Task: estimate the r²SCAN+rVV10//rev-vdW-DF2 result for SiF₄/MoSi₂(110) (tetragonal phase, Mo/Si-terminated) (remark: the same calculation in rev-vdW-DF2 missed its lab check on binding energies).
Answer: harmonic free energy of adsorption at 10 Pa (200 °C) 0.70 eV, harmonic free energy of adsorption at 10 Pa (300 °C) 0.92 eV and harmonic free energy of adsorption at 10 Pa (400 °C) 1.12 eV

Q: What does optB88-vdW//rev-vdW-DF2 give for NH₃(ads) on RuAl(100) with Al termination (remark: the same calculation in rev-vdW-DF2 missed its lab check on binding energies)?
A: The harmonic free energy of adsorption at 10 Pa (200 °C) is 0.20 eV, the harmonic free energy of adsorption at 10 Pa (300 °C) is 0.42 eV and the harmonic free energy of adsorption at 10 Pa (400 °C) is 0.63 eV.

Q: What does rev-vdW-DF2 give for TaBr₄* on the N-terminated ε-TaN(10-11) surface (remark: this method missed its lab check on binding energies; some starts fell apart, so it may be short-lived)?
A: The harmonic free energy of adsorption at 10 Pa (200 °C) is -3.95 eV, the harmonic free energy of adsorption at 10 Pa (300 °C) is -3.65 eV and the harmonic free energy of adsorption at 10 Pa (400 °C) is -3.35 eV.

Task: estimate the optB88-vdW//rev-vdW-DF2 result for Al(Me-amd)(CH3)2 adsorbed on Ru(10-15) (Me-amd: N,N'-dimethylacetamidinate) (remark: the same calculation in rev-vdW-DF2 missed its lab check on binding energies; some starts fell apart, so it may be short-lived).
Answer: harmonic free energy of adsorption at 10 Pa (200 °C) -1.27 eV, harmonic free energy of adsorption at 10 Pa (300 °C) -0.92 eV and harmonic free energy of adsorption at 10 Pa (400 °C) -0.57 eV

Q: What does r²SCAN+rVV10//rev-vdW-DF2 give for AlBrI₂(ads) on Al₃Ti(110) with Al termination (remark: the same calculation in rev-vdW-DF2 missed its lab check on binding energies)?
A: The harmonic free energy of adsorption at 10 Pa (200 °C) is -1.04 eV, the harmonic free energy of adsorption at 10 Pa (300 °C) is -0.77 eV and the harmonic free energy of adsorption at 10 Pa (400 °C) is -0.50 eV.

Task: estimate the rev-vdW-DF2 result for PF₃(ads) on NiSi(111) with Ni/Si termination (remark: this method missed its lab check on binding energies).
Answer: harmonic free energy of adsorption at 10 Pa (200 °C) 0.43 eV, harmonic free energy of adsorption at 10 Pa (300 °C) 0.67 eV and harmonic free energy of adsorption at 10 Pa (400 °C) 0.92 eV

Q: What does rev-vdW-DF2 give for IrO2 adsorbed on Ir(211) (remark: this method missed its lab check on binding energies)?
A: The harmonic free energy of adsorption at 10 Pa (200 °C) is -3.93 eV, the harmonic free energy of adsorption at 10 Pa (300 °C) is -3.64 eV and the harmonic free energy of adsorption at 10 Pa (400 °C) is -3.35 eV.

Task: estimate the r²SCAN+rVV10//rev-vdW-DF2 result for SiF₃CH₃(ads) on Mo₃Si(110) with Si termination (remark: the same calculation in rev-vdW-DF2 missed its lab check on binding energies).
Answer: harmonic free energy of adsorption at 10 Pa (200 °C) 0.76 eV, harmonic free energy of adsorption at 10 Pa (300 °C) 0.98 eV and harmonic free energy of adsorption at 10 Pa (400 °C) 1.20 eV